crystal, space group, system, functional, remark, result
chalcopyrite BeSiAs2, -, -, "diffusion Monte Carlo on cohesion (with LDA's fixed nodes, against r2SCAN)", -, diffusion Monte Carlo correction to the cohesive energy -0.07 eV atom⁻¹
Cr2FeP3, Pnma, -, r2SCAN, -, net magnetization 0.0 μ_B/atom
NdY2ZrCr6Mn2Al6C6, "Cm, #8", -, r2SCAN, 4f moments left out, largest site-resolved magnetic moment 2.56 Bohr magnetons; spontaneous magnetization 0.08 T; magnitude of the spin polarization at the Fermi level 4 %; magnetic energy difference ΔE = E_other − E_FM (lowest-energy other order) -41 meV per magnetic atom
Zn3ZrS5, "Pmn21, #31", spin-restricted, r2SCAN+rVV10, -, computed energy band gap 1.1 eV
Ca3Cr2O7, "Cmc21, #36", -, r2SCAN+U, -, shear modulus μ 82 GPa; modulus of elasticity 211 GPa
Sr2CoSe4, "P4/nmm, #129", -, r2SCAN, -, atomic volume 30 Å^3/atom
Au2RuMoO6, "P1, #1", -, r2SCAN, -, atomic volume 13 Å^3/atom
LiMgZnCoMn2O8, "Pmn21, #31", -, r2SCAN+U, -, computed band gap after complete Li removal 1.74 eV
MoBO3, "R-3c, #167", -, r2SCAN+U, -, atomic volume 10 Å^3/atom
FeGeS2, Pmn21, -, r2SCAN+rVV10, -, computed smallest valence-to-conduction band separation at the same k-point 0.70 eV
Mn2FeRu, I4/mmm, -, r2SCAN, -, density 8.50 g/cc; decomposition energy ΔE_d (compound minus competing phases) 76 meV per atom; cohesive energy 4.38 eV atom⁻¹; electronic density of states at the Fermi level N(E_F) 0.81 per eV per atom
BiIr2O7, "Imma, #74", -, r2SCAN+rVV10, -, enthalpy of formation -0.9 eV atom⁻¹